{"formula": "TiRh2Zn", "sg": "P4/mmm", "xc": "r²SCAN", "mean ε2 over 800–2500 nm (interband only, no Drude term)": 34}
{"formula": "Li3Al2RhO6", "sg": "C2/m", "xc": "r²SCAN", "conduction-band effective mass at 9° from the a axis [m_0]": 1.9, "me*[010] [m_0]": 4.9, "electron effective mass at 9° from the normal to the ab plane [m_0]": 6.2}
{"formula": "Au7Zn3Ga", "sg": "C2/m", "xc": "r²SCAN", "reflectance at 450 nm [%]": 73, "reflectance at 550 nm [%]": 78, "reflectance at 633 nm [%]": 79, "reflectance at 650 nm [%]": 79}
{"formula": "Zr2Zn2Ga", "sg": "C2/m", "xc": "r²SCAN", "mean ε2 over 800–2500 nm (interband only, no Drude term)": 36}
{"formula": "CuZnF4", "sg": "C2/c", "xc": "r²SCAN", "dE_g/dP [meV/GPa]": -28.5, "calculated hydrostatic deformation potential of the gap (dE_g/dlnV) [eV]": 1.67, "calculated direct-gap volume deformation potential aV [eV]": 1.59, "logarithmic volume derivative of the magnetic moment": 0.04, "K [GPa]": 58.6}
{"formula": "Rb2PdBr4Cl2", "sg": "I4/mmm", "xc": "r2SCAN+rVV10", "rubidium 4p occupation number per atom": 6.0, "barycentre of the filled part of the Rb 4p band referenced to the valence band edge Ev [eV]": -9.22, "palladium 4d occupation number per atom": 8.4, "barycentre of the filled part of the Pd 4d band referenced to the valence band edge Ev [eV]": -3.76, "bromine 4p occupation number per atom": 5.4, "barycentre of the filled part of the Br 4p band referenced to the valence band edge Ev [eV]": -1.66}
{"formula": "ThTi2O6", "sg": "C2/c", "xc": "r2SCAN shifted to the HSE06 gap", "long-wavelength refractive index": 2.19, "high-frequency dielectric constant ε∞": 4.78, "real part of the complex refractive index at 589 nm": 2.25, "optical anisotropy Δn in the long-wavelength limit": 0.127, "optical birefringence at 589 nm": 0.140, "Abbe number": 28}
{"formula": "Ni3MoTe4", "sg": "P-43m", "xc": "r²SCAN", "μ_0M_s [T]": 0.10, "spin polarization P at the Fermi energy [%]": -66}
{"formula": "AcOI", "sg": "P4/nmm", "xc": "r2SCAN+rVV10", "distance between the nearest actinium and oxygen atoms [Å]": 2.48, "distance between the nearest actinium and iodine atoms [Å]": 3.56}
{"formula": "Tl2GaVCl6", "sg": "P-1", "xc": "r2SCAN+U+rVV10", "hole effective mass at 7° from the normal to the bc plane [m_0]": 1.9, "hole effective mass at 7° from the b axis [m_0]": 2.0, "hole effective mass at 14° from the c* axis [m_0]": 2.6}
{"formula": "Pb3Bi2Te2Se4", "sg": "R-3m", "xc": "r2SCAN+rVV10", "electron effective mass for density of states calculations [m_0]": 0.16, "conduction-band effective DOS at room temperature [per cm³]": 1.6e+18, "energy separation between the two lowest conduction bands [eV]": 0.40, "effective mass (holes) [m_0]": 0.20, "density of states effective mass of holes [m_0]": 0.19, "effective DOS Nv (T = 300 K) [per cm³]": 2.1e+18}
{"formula": "SrZn5", "sg": "Pnma", "xc": "r²SCAN", "reflectance at 450 nm [%]": 63, "reflectance at 550 nm [%]": 62, "reflectance at 633 nm [%]": 60, "reflectance at 650 nm [%]": 59}
{"formula": "Sr2CaIn2Bi4", "sg": "C2/m", "xc": "r2SCAN+rVV10", "formation energy from the elements [eV per atom]": -0.70}
{"formula": "CsTlSiS3", "sg": "P-1", "xc": "r2SCAN + spin-orbit coupling", "valence-band spin splitting Δv [meV]": 0.00, "coefficient α of the SOC-induced valence-band spin splitting [eV Å]": 0.00, "CB spin splitting [meV]": 0.00, "k-linear conduction-band spin-splitting coefficient [eV Å]": 0.00}
{"formula": "Sr2GaGeP", "sg": "P21/m", "xc": "r2SCAN+rVV10", "formation energy from the elements [eV per atom]": -0.87}
{"formula": "Sc2HfZn3", "sg": "P-3m1", "xc": "r²SCAN", "Sc 3d contribution to N(EF) in states per eV per Sc atom": 1.13, "Hf 5d contribution to N(EF) in states per eV per Hf atom": 1.20, "Zn 3d contribution to N(EF) in states per eV per Zn atom": 0.022}